amorphous InGaZnO4 (cooled at 270 K/ps), Zn atom (bonded to 4 O; 3.36 Å from the defect) at an O vacancy holding two H (charge 0; as two H on metals; the missing O was bonded to 1 In, 1 Ga and 2 Zn; nearest metals Ga at 1.9 Å, Zn at 2.1 Å, Zn at 3.1 Å, In at 3.3 Å and In at 3.4 Å); r2SCAN (remark: such values missed their lab check; a learned potential made the glass; includes a lasting rearrangement of the glass); C_Q(⁶⁷Zn): 25.0 MHz; electric field gradient asymmetry parameter: 0.12